We ran harmonic transition-state theory on r2SCAN+rVV10//rev-vdW-DF2 on the reaction Cu(acac)2* → Cu(acac)* + acac* on Al-terminated θ-CuAl2(001) precovered with 3.8 CH3 per nm² (1.83 nm² cell, acac: acetylacetonate) (remark: the same calculation in rev-vdW-DF2 missed its lab check on clean surfaces' barriers; the barrier may be far too high, as the path may not begin at the reactant's lowest pose; the surface itself rearranges; the layer rearranges into a higher form than its reference, and a lower one may exist; the search may have missed a lower arrangement of the layer; an earlier saddle may be higher; may be too fast, as any rise to the separated fragments isn't counted) and found that its log₁₀ of the reaction probability per gas-surface collision at 300 °C, without blocking by the layer is 0.0. When the reaction AlH(CH3)Cl* → AlHCl* + CH3* on Al/Ir-terminated IrAl(110) is calculated with harmonic transition-state theory on RPBE//rev-vdW-DF2, the log10 of the reactive uptake coefficient per gas-surface collision at T = 300 °C is 0.0. When N2H4* → 2 NH2* on Cl-precovered Rh(111) (4.0 Cl/nm²) (simulation cell of 1.01 nm² in the surface plane) is calculated with harmonic transition-state theory on r2SCAN+rVV10//rev-vdW-DF2 (remark: the same calculation in rev-vdW-DF2 missed its lab check on clean surfaces' barriers; any barrier to entering the layer is left out; the slab's lower magnetic state isn't used), the log₁₀ of the reaction probability per gas-surface collision at 300 °C, without blocking by the layer is 0.0. When the surface reaction *HCl → *Cl + *H on the Ir(111) surface already carrying 6.8 chlorine atoms per nm² (simulation cell of 1.03 nm² in the surface plane) is calculated with harmonic transition-state theory on RPBE//rev-vdW-DF2 (remark: any barrier to entering the layer is left out), the log₁₀ of the reaction probability per gas-surface collision at 300 °C, without blocking by the layer is -6.0.